Computed values

Task: estimate the derived from a search for surface states (r2SCAN+rVV10) result for In₃PS₃ (space group #31) (remark: may differ on a face or cut of like energy).
Answer: semi-local surface gap normalised to the bulk value, E_g,surf/E_g,bulk 100 %

Task: estimate the derived from a search for surface states (r2SCAN+rVV10) result for In₂S₃SeTl₂ (space group #15).
Answer: semi-local surface gap normalised to the bulk value, E_g,surf/E_g,bulk 100 %

Q: What does derived from a search for surface states (r2SCAN+rVV10) give for Be₂S₃Zn (space group #44) (remark: may differ on a face or cut of like energy)?
A: The semi-local surface gap normalised to the bulk value, E_g,surf/E_g,bulk is 93 %.

Q: What does derived from a search for surface states (r2SCAN) give for ZnAl2O4 spinel (space group Fd-3m)?
A: The semi-local surface gap normalised to the bulk value, E_g,surf/E_g,bulk is 76 %.

Q: What does derived from a search for surface states (r2SCAN) give for AgSe₂Tm (space group #62) (remark: may differ on a face or cut of like energy; 4f levels left out)?
A: The semi-local surface gap normalised to the bulk value, E_g,surf/E_g,bulk is 98 %.

Task: estimate the derived from a search for surface states (r2SCAN) result for Cu₃Ga₃P₈S₄Si₅ (space group #1) (remark: may differ on a face or cut of like energy; a learned potential puts a cut that couldn't be used 0.08 J/m² lower).
Answer: semi-local surface gap normalised to the bulk value, E_g,surf/E_g,bulk 10 %

Task: estimate the derived from a search for surface states (r2SCAN) result for BiGaO₆Sr₂ (space group #14) (remark: may differ on a face or cut of like energy; a learned potential puts a cut that couldn't be used 0.18 J/m² lower).
Answer: semi-local surface gap normalised to the bulk value, E_g,surf/E_g,bulk 43 %

Task: estimate the derived from a search for surface states (r2SCAN) result for HO₄PSr (space group #19).
Answer: semi-local surface gap normalised to the bulk value, E_g,surf/E_g,bulk 91 %

Q: What does derived from a search for surface states (r2SCAN) give for O₉Si₄Sr (space group #150) (remark: may differ on a face or cut of like energy; a learned potential puts a cut that couldn't be used 0.22 J/m² lower)?
A: The semi-local surface gap normalised to the bulk value, E_g,surf/E_g,bulk is 85 %.

Task: estimate the derived from a search for surface states (r2SCAN) result for GaN₄PZn₂ (space group #7).
Answer: semi-local surface gap normalised to the bulk value, E_g,surf/E_g,bulk 77 %

Task: estimate the derived from a search for surface states (r2SCAN) result for Al₂GaInTe₆ (space group #1).
Answer: semi-local surface gap normalised to the bulk value, E_g,surf/E_g,bulk 88 %

Task: estimate the derived from a search for surface states (r2SCAN+rVV10) result for zinc-blende AlAs (space group F-43m).
Answer: semi-local surface gap normalised to the bulk value, E_g,surf/E_g,bulk 73 %